DFT results

Within DFT (PBEsol), the (010) surface of Sc3AlN4 in P21/m (4.6 Å film) is found to have a ⟨d_NN⟩ of 1.968 Å, a distance between the top and bottom atomic planes of the slab of 3.616 Å and a closest atom–atom distance of 1.835 Å.
The (010) surface of CoNiGeSi in P21/m (8.1 Å film) was studied in DFT-LDA, where its WF equals 4.61 eV.
Within RPBE, a two-dimensional (2D) nanosheet of SnGeSeTe in Pm (2 ML) (remark: doubtful) is found to have an ionisation energy of 3.44 eV.
A two-dimensional (2D) nanosheet of chromium(III) oxychloride in Pmmn (2 ML) was studied in r2SCAN+rVV10, where its effective mass of electrons equals 1.18 m_e.
Within DFT (r2SCAN), CsRbScInF6 in F-43m (remark: doubtful: it includes the strain energy of another functional's geometry) is found to have a heat of formation of -3.29 eV per atom.
Within PW91, ZrTiSi2 in P2_1/m is found to have a density of states within about 0.2 eV of the Fermi energy of 0.298 states/eV per atom.
Within PBE0, LuScSi2O7 in C2 is found to have a calculated largest gap near E_F of 7.503 eV and a calculated energy gap between occupied and unoccupied states of 7.503 eV.
Within DFT (PBE), a neutral tungsten antisite on the vanadium site (site 1 of 2) in NbWV2O8 in Cmm2 (24-atom simulation cell, with respect to the elemental phases) (remark: doubtful: it includes the strain energy of another functional's geometry) is found to have a formation enthalpy of 1.93 eV.
Within r2SCAN+rVV10, a neutral Si-on-Ge antisite in zinc-blende SiGe in F-43m (32-atom cell, Ge-rich) is found to have a formation enthalpy of -0.05 eV.
The (11-20) surface of MgZnTe2 in R3m (4.4-Å-thick slab) was studied in HSE06@PBE, where its calculated direct gap E_g,dir equals 3.401 eV.
The (110) surface of chalcopyrite magnesium silicon phosphide (4.1-Å-thick slab) was studied in DFT (r2SCAN), where its EA equals 4.17 eV.
Within DFT (r2SCAN), SnSi7 in P-4m2 is found to have a unit cell dimension a of 3.938 Å and a lattice constant c of 11.20 Å.
Within DFT (PBE), Hf3P2S3 in P-62m is found to have a density of states within about 0.4 eV of the Fermi energy of 0.173 states/eV per atom.
Within DFT-LDA, neutral interstitial nitrogen in α-germanium nitride (28-atom supercell, N-rich conditions) is found to have a formation enthalpy of 4.22 eV.
Sn substituting for As (site 5 of 5) in Ga3Al3PAs5 in P3m1 (20% Sn) was studied in DFT (PBE), where its unit cell dimension a equals 4.029 Å, its lattice constant c equals 20.57 Å, its mean dopant–neighbour distance over the 4 closest atoms equals 2.703 Å and its relative variation of the volume per atom equals 4.017 %.
In3GaSb4 in P-43m was studied in DFT (PBEsol), where its crystallographic density D_x equals 5.652 g cm⁻³, its ⟨d_NN⟩ equals 2.732 Å, its unit cell dimension a equals 6.421 Å, its avg. distance from In to its 4 NNs equals 2.815 Å and its avg. distance from Ga to its 4 NNs equals 2.682 Å.
AlBN2 in P3m1 was studied in PET-MAD-S 1.6 (machine-learned potential), where its mean atomic volume equals 8.2 Å^3/atom.
Within DFT (r2SCAN), a silver substitutional in bcc indium (sublattice concentration 1/32) (remark: doubtful) is found to have a density of states within about 0.4 eV of the Fermi energy of 0.448 states/eV per atom.
K5NaMnCl8 in Immm was studied in hybrid DFT (HSE06), where its calculated E_g equals 4.97 eV.
Neutral interstitial lithium in octalithium plumbate in R-3 (30-atom simulation cell, with respect to the elemental phases) was studied in DFT (PBEsol), where its formation enthalpy equals -0.11 eV.
A neutral gold vacancy defect (site 2 of 2) in Au2SnS3 in Cc (36-atom simulation cell, with respect to the elemental phases) was studied in r2SCAN+D3(BJ)-ATM (remark: doubtful: it includes the strain energy of another functional's geometry), where its formation enthalpy equals 1.14 eV.
Within r2SCANh, a nitrogen-on-oxygen substitution (site 6 of 8) in Hf2ZrTiO8 in Pmm2 (with 12.5% nitrogen) is found to have a calculated energy gap between occupied and unoccupied states of 1.091 eV, a net magnetic moment of the simulation cell (spin only) of 1 μ_B and a largest local spin magnetic moment μ_spin of 0.537 μ_B.
Within optB88-vdW, a nitrogen-on-oxygen substitution (site 1 of 2) in Ti3NiO6 in R3 (with 16.7% nitrogen) is found to have a net magnetic moment of the simulation cell (spin only) of 1 μ_B and a largest local spin magnetic moment μ_spin of 0.955 μ_B.
The (110) surface of tiemannite (mercury selenide) (8.7-Å-thick slab) was studied in DFT (PBEsol), where its EA equals 4.75 eV.